Simulation summary

crystal & space group & system & functional & remark & result \\
\hline
Hf$_{3}$Zn$_{2}$In & P4/mmm, #123 & - & DFT-HSE06 & - & energy of formation -0.2 eV per atom \\
Pb$_{3}$Ge$_{2}$Si & P3m1, #156 & - & DFT-r2SCAN & - & density 7.035 g/cm³; mean distance to the nearest neighbour 2.718 Å; lattice constant a 4.456 Å; lattice constant c 10.91 Å; mean distance from the Pb site to its 4 nearest neighbours 2.729 Å \\
Cs$_{2}$K$_{2}$OBr$_{2}$ & I4/mmm, #139 & on the lattice of Cs2K2OI2 & DFT (LDA) & - & theoretical band gap 1.1 eV \\
CuAlCOCl$_{4}$ & P-1, #2 & +1% uniaxial strain along [100] & PET-OMat-S+D3(BJ) (machine-learned potential) & - & lowest optical phonon at the zone centre (negative if imaginary) 35.03 cm⁻¹ \\
Sr3Ti2SnO9 & P-3m1 & - & DFT-PBEsol & - & volume 12 Å³ per atom \\
L10 MnNi & P4/mmm, #123 & - & DFT-PBEsol & doubtful: it relaxed to a cell whose proportions differ from the given one's by over 8% & density of states within about 0.4 eV of the Fermi level 1.069 states/eV per atom; highest zone-centre vibration of the computed cell 279.9 cm⁻¹; largest spin moment on one atom 2.714 μB \\
LuOs2Al2B & P4/mmm & - & DFT-PBEsol & doubtful & volume 15 Å³ per atom \\
TiRuAs & P-62m, #189 & - & PET-OMat-S (machine-learned potential) & - & volume 15 Å³ per atom \\
BaSrMgMoO6 & F-43m & - & DFT-PBEsol & - & shear modulus (Hill average) 83.02 GPa; Young's modulus (Hill average) 207.2 GPa; elastic constant C11 238.9 GPa; elastic constant C12 85.97 GPa; elastic constant C44 87.70 GPa \\
Tl$_{2}$H$_{2}$I$_{3}$Br & Fmm2, #42 & - & BLYP & - & theoretical band gap 2.0 eV \\
NaAg$_{3}$HfS$_{4}$ & P-43m, #215 & - & DFT-HSE06 & - & theoretical smallest direct gap 2.964 eV \\
CdHg2ZnSTe3 & Amm2 & - & DFT-r2SCAN & - & mean distance from Hg to its 4 nearest neighbours 2.780 Å \\
Pd10MgZn & C2/m & - & MACE-MPA-0 (machine-learned potential) & - & shear modulus (Hill average) 43.38 GPa; Young's modulus (Hill average) 117.6 GPa; Poisson's ratio (Hill average) 0.355; longitudinal speed of sound in a polycrystal 4.327 km/s; transverse speed of sound in a polycrystal 2.049 km/s; elastic Debye temperature 275.6 K \\
Pd$_{7}$Cu & Fm-3m, #225 & - & PET-OMat-S (machine-learned potential) & - & bulk modulus 150 GPa \\
MnCo$_{2}$Ge & Fm-3m, #225 & +0.8% uniaxial strain along [111] & DFT-HSE06 & - & lowest optical phonon at the zone centre (negative if imaginary) 194.5 cm⁻¹ \\
Ba$_{4}$N$_{2}$HI & R-3m, #166 & on the lattice of Ba4N2HBr & DFT-r2SCAN & - & static permittivity 47 \\
ordered ScP$_{0.25}$As$_{0.75}$ & Cmmm, #65 & - & DFT-HSE06 & - & theoretical band gap 0.0 eV \\
ZnCN$_{2}$ & R-3m, #166 & - & PET-OMat-S (machine-learned potential) & - & bulk modulus 100 GPa \\
CaRu$_{2}$SiP & I4mm, #107 & - & DFT-r2SCAN & - & resistivity times mean free path, ρλ (along c) 11.60 10⁻¹⁶ Ω m² \\
TiRuAl$_{2}$ & Fm-3m, #225 & - & DFT-r2SCAN & - & energy of formation -0.5 eV per atom \\
K2AuBr2Cl2 & Cmmm & - & MACE-MPA-0 (machine-learned potential) & - & energy of formation -1.3 eV per atom \\
Li$_{4}$TiSnO$_{6}$ & C2/m, #12 & - & DFT-r2SCAN & - & density 4.107 g/cm³; mean distance to the nearest neighbour 1.959 Å; lattice constant a 8.096 Å; lattice constant b 6.124 Å; lattice constant c 5.150 Å; β of the conventional cell 113.2 ° \\
Pt$_{2}$PdCu$_{3}$ & P4/mmm, #123 & - & DFT-PBEsol & without LO-TO splitting & top optical phonon 242 cm⁻¹ \\
Ba$_{2}$SrInO & P4/mmm, #123 & - & DFT-r2SCAN & - & volume 32 Å³ per atom \\